DFT results

4H-SiC (P63mc), Mn interstitial defect (Mn(i)), 4H, q = +1, without phonon-carrier scattering, n_def = 1×10²⁰ cm⁻³ by PBEsol (partly with r2SCAN force constants) + T-matrix and Boltzmann transport (remark: the same calculation in r2SCAN missed its lab check on dopants that give free carriers; the defect's scattering is probably a little low) → avg. phonon-defect scattering rate (ΔIFC only, f = 2 THz) 0.051 ns⁻¹, avg. phonon-defect scattering rate (ΔIFC only, f = 3 THz) 0.26 ns⁻¹, avg. phonon-defect scattering rate (ΔIFC only, f = 4 THz) 0.82 ns⁻¹, avg. phonon-defect scattering rate (ΔIFC only, f = 6 THz) 5.8 ns⁻¹, avg. phonon-defect scattering rate (ΔIFC only, f = 8 THz) 67 ns⁻¹, avg. phonon-defect scattering rate (ΔIFC only, f = 12 THz) 94 ns⁻¹
β-Ga2O3 (C2/m), Li interstitial defect (Li(i)), q = +1, defect density 1×10²⁰ cm⁻³, without phonon-carrier scattering by HSE06 (partly with r2SCAN force constants) + T-matrix and Boltzmann transport (remark: the same calculation in r2SCAN missed its lab check on dopants that give free carriers; the defect's scattering is probably a little low; the longest shear waves are probably too slow) → avg. phonon-defect scattering rate (ΔIFC only, f = 1 THz) 0.22 ns⁻¹
C (Fd-3m), Nb on C's site, charge +1, Nb relaxed off the site, no free-carrier scattering, 1e20 defects/cm³ by HSE06 (partly with r2SCAN force constants) + T-matrix and Boltzmann transport (remark: the same calculation in r2SCAN missed its lab check on dopants that give free carriers; from a small supercell, whose images affect the defect strongly) → avg. phonon-defect scattering rate (ΔIFC only, f = 4 THz) 0.36 ns⁻¹, avg. phonon-defect scattering rate (ΔIFC only, f = 6 THz) 1.9 ns⁻¹, avg. phonon-defect scattering rate (ΔIFC only, f = 8 THz) 6.5 ns⁻¹, avg. phonon-defect scattering rate (ΔIFC only, f = 12 THz) 53 ns⁻¹, avg. phonon-defect scattering rate (ΔIFC only, f = 16 THz) 190 ns⁻¹, avg. phonon-defect scattering rate (ΔIFC only, f = 24 THz) 150 ns⁻¹